Calculated properties

Ba2Co(PO4)2 (space group P21/c) by r2SCAN+U => V_zz(Co) 6.69 ×10²¹ V/m², Co-site field-gradient asymmetry parameter 0.95, magnitude of the Co quadrupole coupling constant 68.0 MHz, frequency of the uppermost Co NQR line 13.1 MHz
K₅NaO₃ (space group No. 12) by r2SCAN => V_zz(Na) 3.25 ×10²¹ V/m², Na-site field-gradient asymmetry parameter 0.26, magnitude of the Na quadrupole coupling constant 8.17 MHz, frequency of the uppermost Na NQR line 4.13 MHz
SrMgPdZn (space group R3m) by r2SCAN => V_zz(Sr) -6.38 ×10²¹ V/m², Sr-site field-gradient asymmetry parameter 0.00, magnitude of the Sr quadrupole coupling constant 47.1 MHz, frequency of the uppermost Sr NQR line 7.85 MHz, V_zz(Mg) 2.78 ×10²¹ V/m², Mg-site field-gradient asymmetry parameter 0.00
Pd₁₄AuGe (space group No. 38) by r2SCAN => V_zz(Ge) 4.26 ×10²¹ V/m², Ge-site field-gradient asymmetry parameter 0.52, magnitude of the Ge quadrupole coupling constant 20.2 MHz, frequency of the uppermost Ge NQR line 3.29 MHz
RuIn₃ (space group No. 136) by r2SCAN => V_zz(Ru) 2.13 ×10²¹ V/m², Ru-site field-gradient asymmetry parameter 0.03, magnitude of the Ru quadrupole coupling constant 23.7 MHz, frequency of the uppermost Ru NQR line 7.10 MHz
Tl₂ZnPdF₆ (space group No. 123) by r2SCAN => V_zz(Tl) -0.45 ×10²¹ V/m², Tl-site field-gradient asymmetry parameter 0.00, V_zz(Zn) -3.55 ×10²¹ V/m², Zn-site field-gradient asymmetry parameter 0.00, magnitude of the Zn quadrupole coupling constant 10.5 MHz, frequency of the uppermost Zn NQR line 3.14 MHz
Co₂Sc₃B₂N₃ (space group No. 139) by r2SCAN => V_zz(Co) 3.54 ×10²¹ V/m², Co-site field-gradient asymmetry parameter 0.00, magnitude of the Co quadrupole coupling constant 35.9 MHz, frequency of the uppermost Co NQR line 7.70 MHz, V_zz(B) -0.86 ×10²¹ V/m², B-site field-gradient asymmetry parameter 0.00
Cs₂BeGeTe₄ (space group No. 70) by r2SCAN+rVV10 => V_zz(Cs) 4.88 ×10²¹ V/m², Cs-site field-gradient asymmetry parameter 0.45, magnitude of the Cs quadrupole coupling constant 0.404 MHz, frequency of the uppermost Cs NQR line 0.085 MHz, V_zz(Be) -0.039 ×10²¹ V/m², Be-site field-gradient asymmetry parameter 0.47